r2SCAN predicts that BaAuZn2Ga (I4mm) has an absorption cross section per unit volume of a small sphere in water from 400 to 700 nm of 18 μm²/μm³ and an absorption cross section per unit volume of a small sphere in water from 700 to 1350 nm of 4.1 μm²/μm³.

r2SCAN predicts that Nb₃Ni₆Al₂ (Im-3m, cubic) has an absorption cross section per unit volume of a small sphere in water from 400 to 700 nm of 12 μm²/μm³ and an absorption cross section per unit volume of a small sphere in water from 700 to 1350 nm of 4.2 μm²/μm³.